Relaxed structures from a DFT study of Er on Ga's site in GaAl3P4 (P-43m)

They can include metastable forms and reference structures, such as a clean host or a free molecule. Learned potentials proposed many of the starting structures, and made any amorphous part.

A periodic cell (Al18ErGa5P24, charge +2, net moment 2 μB), relaxed in DD-RSH-CAM:
48
Lattice="-5.4726 -5.4726 5.4726 -5.4726 5.4726 5.4726 -5.4726 0 -10.9453" pbc="T T T"
P -9.591 -1.383 -6.818
P -6.826 1.327 -6.846
Al -8.12 -2.681 -5.505
Ga -5.441 -0.023 -5.489
Al -8.181 2.69 -5.467
P -6.809 -1.343 -4.083
P -9.576 1.365 -4.105
P -12.396 3.997 -4.019
P -9.326 -3.87 -3.849
Al -2.799 -0.066 -2.807
Al -13.65 -0.004 -2.765
Al -10.98 -2.675 -2.657
Al -8.21 0.009 -2.75
Al -10.941 2.693 -2.711
Al -5.48 2.724 -2.734
P -6.827 -4.076 -1.352
P -4.098 -1.399 -1.373
P -12.308 1.327 -1.353
P -6.85 1.365 -1.38
P -9.569 4.067 -1.371
P -9.558 -1.331 -1.344
Al -8.209 -2.73 -0.004
Ga -10.943 -0.005 0.046
Ga -5.471 -0.008 -0.048
Al -8.207 2.708 -0.002
P -9.591 -4.079 1.346
P -6.862 -1.339 1.346
P -4.104 1.323 1.35
P -12.318 -1.398 1.37
P -9.567 1.37 1.378
P -6.849 4.07 1.366
Al -5.429 -2.679 2.656
Al -8.207 0.01 2.744
Al -10.936 2.726 2.728
Al -5.484 2.687 2.701
Al -13.617 -0.067 2.804
Al -2.76 -0.014 2.753
P -7.092 -3.868 3.846
P -3.996 3.974 3.989
P -9.611 -1.34 4.077
P -6.844 1.365 4.103
Er -5.454 -5.292 5.455
Al -8.3 -2.678 5.495
Ga -10.977 -0.022 5.48
Ga -5.474 0.024 5.471
Al -8.23 2.697 5.47
P -6.825 -1.39 6.814
P -9.591 1.329 6.835

A periodic cell (Al18ErGa5P24, charge -2), relaxed in DD-RSH-CAM:
48
Lattice="-5.4726 -5.4726 5.4726 -5.4726 5.4726 5.4726 -5.4726 0 -10.9453" pbc="T T T"
P -6.832 1.341 -6.88
P -9.579 -1.382 -6.828
Al -8.143 -2.71 -5.466
Ga -5.448 0.038 -5.504
Al -8.145 2.691 -5.468
P -6.807 -1.324 -4.107
P -9.575 1.371 -4.125
P -9.419 -3.982 -3.971
P -12.439 3.946 -3.932
Al -13.632 -0.019 -2.771
Al -8.201 0.048 -2.755
Al -2.746 -0.001 -2.771
Al -10.925 -2.706 -2.7
Al -10.905 2.684 -2.685
P -14.885 -1.498 -1.486
P -4.084 -1.375 -1.397
P -9.556 -1.325 -1.366
P -6.834 1.394 -1.392
P -9.543 4.109 -1.378
P -6.808 -4.068 -1.335
P -12.301 1.34 -1.349
Ga -5.456 0.005 -0.051
Al -8.212 -2.722 -0.014
Ga -10.925 0.022 0.028
Er -0.061 0.023 -0.031
Al -8.205 2.719 -0.017
P -9.581 -4.08 1.342
P -6.847 -1.314 1.321
P -4.097 1.37 1.329
P -12.308 -1.365 1.373
P -9.555 1.388 1.384
P -6.854 4.098 1.362
Al -10.946 -2.738 2.715
Al -5.465 -2.645 2.663
Al -8.182 0.012 2.745
Al -2.791 -0.021 2.743
Al -10.948 2.735 2.719
Al -5.466 2.751 2.707
Al -13.619 0.033 2.777
P -7.002 -3.901 3.91
P -9.612 -1.318 4.075
P -6.828 1.39 4.096
Al -8.259 -2.648 5.445
Ga -5.482 -0.025 5.448
Ga -10.951 0.009 5.495
Al -8.224 2.737 5.465
P -6.822 -1.381 6.82
P -9.573 1.361 6.852
